MeOH adsorbed on Ge(100)-(2×1), with one Cl on each dimer atom, not dissociated, surface concentration 0.78E14 cm-2; r²SCAN+rVV10; net Bader charge of the adsorbate: -0.01 e; ΔE_vac on adsorption: -0.39 eV
AlMe2Cl adsorbed on a free monolayer of WS2, not dissociated, surface concentration 0.72E14 cm-2; r²SCAN+rVV10; net Bader charge of the adsorbate: 0.01 e; ΔE_vac on adsorption: 0.33 eV
Ir(CH3C(O)CHC(CH2)O)(acac) adsorbed on Si-terminated IrSi(011) (axes b < a < c), acac: acetylacetonate; rev-vdW-DF2; net Bader charge of the adsorbate: -3.01 e; work-function difference between the surface with and without the adsorbate, one adsorbate per 1.57 nm²: -0.71 eV; upper end of the adsorbate's harmonic vibrational spectrum: 3065 1/cm
TiCl3 adsorbed on silicon-terminated C54-TiSi2(111) after deposition of 13.2 at./nm² of silicon, lateral cell area: 1.36 nm²; rev-vdW-DF2 (remark: the search may have missed a lower arrangement of the layer); net Bader charge of the adsorbate: 0.04 e; Δφ on adsorption: 0.54 eV; upper end of the adsorbate's harmonic vibrational spectrum: 427 1/cm
acetic acid adsorbed on bare monoclinic ZrO2(-111), coverage 0.75 per nm², intact; r²SCAN+rVV10 (remark: at best metastable, as a reacted form is lower in r2SCAN+rVV10); net Bader charge of the adsorbate: -0.14 e; ΔE_vac on adsorption: -0.25 eV
Ru(cod)(CO)2 adsorbed on Ru(0001), cod: 1,5-cyclooctadiene; rev-vdW-DF2; net Bader charge of the adsorbate: -0.81 e; work-function difference between the surface with and without the adsorbate, one adsorbate per 1.59 nm²: -0.71 eV; upper end of the adsorbate's harmonic vibrational spectrum: 3069 1/cm
adsorbed CH3CHCHC on Al-terminated RuAl(100); rev-vdW-DF2; net Bader charge of the adsorbate: -2.05 e; work-function difference between the surface with and without the adsorbate, one adsorbate per 1.07 nm²: 0.27 eV; upper end of the adsorbate's harmonic vibrational spectrum: 2964 1/cm
atomic Br adsorbed on bare CoSi2(111), ending in a Si-Co-Si trilayer, 0.91 adsorbates per nm²; r²SCAN+rVV10; net Bader charge of the adsorbate: -0.54 e; ΔΦ: -0.16 eV; absolute value of the Hirshfeld magnetic moment on the adsorbate: 0.00 μ_B
Y(MeCp)3 adsorbed on α-cristobalite SiO2(101) with 4.9 single silanols per nm², not dissociated, surface concentration 0.61E14 cm-2; r²SCAN+rVV10; net Bader charge of the adsorbate: 0.05 e; ΔE_vac on adsorption: -0.18 eV
NH3 adsorbed on Mo(110) precovered with 12.5 NH per nm², 1.12 nm² cell; rev-vdW-DF2; net Bader charge of the adsorbate: 0.04 e; Δφ on adsorption: -0.33 eV; upper end of the adsorbate's harmonic vibrational spectrum: 3413 1/cm
CN adsorbed on the W(110) surface; rev-vdW-DF2; net Bader charge of the adsorbate: -1.49 e; work-function difference between the surface with and without the adsorbate, one adsorbate per 1.14 nm²: 0.05 eV; upper end of the adsorbate's harmonic vibrational spectrum: 1269 1/cm
SiIN(C(CH3)(NCH(CH3)2))(CH(CH3)2) adsorbed at the CoSi(100) facet with mixed cobalt and silicon termination; rev-vdW-DF2; net Bader charge of the adsorbate: -0.12 e; work-function difference between the surface with and without the adsorbate, one adsorbate per 1.56 nm²: -1.09 eV; upper end of the adsorbate's harmonic vibrational spectrum: 3091 1/cm
SiH2 adsorbed on silicon (100)-(2×1) with one OH and one H on every dimer, the OH groups lined up on the same side of the row, not dissociated, surface concentration 0.85E14 cm-2; r²SCAN+rVV10 (remark: at best metastable, as a reacted form is lower in r2SCAN+rVV10); net Bader charge of the adsorbate: 0.16 e; ΔE_vac on adsorption: 0.51 eV
NH2NH adsorbed on the Ni(111) surface; rev-vdW-DF2; net Bader charge of the adsorbate: -0.29 e; work-function difference between the surface with and without the adsorbate, one adsorbate per 0.85 nm²: -1.21 eV; upper end of the adsorbate's harmonic vibrational spectrum: 3368 1/cm
Al(CH3)3 adsorbed on Al/Ni-terminated NiAl(110) precovered with 5.3 CH3 per nm², 0.94 nm² cell; rev-vdW-DF2; net Bader charge of the adsorbate: -0.14 e; Δφ on adsorption: 0.17 eV; upper end of the adsorbate's harmonic vibrational spectrum: 3033 1/cm
PhSH adsorbed on TiN(111), with a full layer of O in the places of the next N, not dissociated, surface concentration 1.08E14 cm-2; r²SCAN+rVV10 (remark: an idealized termination); net Bader charge of the adsorbate: 0.10 e; ΔΦ: -0.26 eV
pyrrole adsorbed on hydroxylated α-Al2O3(0001), with 15.3 bridging OH per nm², coverage 0.73 per nm², intact; r²SCAN+rVV10; net Bader charge of the adsorbate: -0.03 e; ΔE_vac on adsorption: 0.55 eV
Hf(NEt2)4 adsorbed on 4H-SiC(0001), with one OH on each top Si atom, not dissociated, surface concentration 0.56E14 cm-2; r²SCAN+rVV10 (remark: an idealized termination); net Bader charge of the adsorbate: 0.03 e; ΔE_vac on adsorption: -0.06 eV
Rh(cyclo[CH2CHCHCHCHCH])(EtCp) adsorbed on Rh(211); rev-vdW-DF2 (remark: a bond is so stretched that an adsorbate may be little more than its pieces; some starts fell apart, so it may be short-lived); net Bader charge of the adsorbate: -0.24 e; work-function difference between the surface with and without the adsorbate, one adsorbate per 1.78 nm²: -1.01 eV; upper end of the adsorbate's harmonic vibrational spectrum: 3103 1/cm
B(OMe)3 adsorbed on bare Cu(111), coverage 1.14 per nm², intact; r²SCAN+rVV10; net Bader charge of the adsorbate: -0.07 e; ΔΦ: -0.88 eV
AlEt3 adsorbed on hydroxylated monoclinic HfO2(-111), with 2.3 terminal OH and 2.3 bridging OH per nm², not dissociated, surface concentration 0.76E14 cm-2; r²SCAN+rVV10 (remark: a bond of the surface opens); net Bader charge of the adsorbate: 0.12 e; ΔE_vac on adsorption: 0.08 eV
SiMe3Cl adsorbed on bare hexagonal La2O3(0001), not dissociated, surface concentration 0.83E14 cm-2; r²SCAN+rVV10 (remark: at best metastable, as a reacted form is lower in r2SCAN+rVV10); net Bader charge of the adsorbate: -0.02 e; ΔE_vac on adsorption: -0.40 eV
SiCl3 adsorbed on Si-terminated tetragonal MoSi2(112) precovered with 3.2 CH per nm², lateral cell area: 1.24 nm²; rev-vdW-DF2; net Bader charge of the adsorbate: -0.37 e; Δφ on adsorption: 0.52 eV; upper end of the adsorbate's harmonic vibrational spectrum: 529 1/cm
CN adsorbed on Al3Sc(111) exposing both Al and Sc atoms; rev-vdW-DF2 (remark: the surface itself rearranges); net Bader charge of the adsorbate: -2.90 e; work-function difference between the surface with and without the adsorbate, one adsorbate per 1.16 nm²: -0.09 eV; upper end of the adsorbate's harmonic vibrational spectrum: 1054 1/cm